First-principles data

At the PBE0@PBE level, a sheet of monoclinic ordered Hf0.5Zr0.5S2 (space group #12) (1-layer slab) shows an E_vac − E_VBM of 7.25 eV.
At the DFT-PBE level, orthorhombic TiNbGe4 (space group #22) (remark: doubtful: it includes the strain energy of another functional's geometry) shows an E_form of -0.35 eV atom⁻¹.
At the EAM (force field) level, monoclinic CoPtCu5(010) surface (space group #8) (thickness t = 5.2 Å) shows a specific surface energy of 2.12 J/m2.
At the B3LYP level, an indium dopant on a tin site (InSn) in orthorhombic Ba2SnO4 (space group #55) (on 1 of 4 sublattice sites) (remark: doubtful) shows a total spin magnetic moment of the cell of 0.500 Bohr magnetons and a largest local magnetic moment (spin contribution) of 0.132 Bohr magnetons.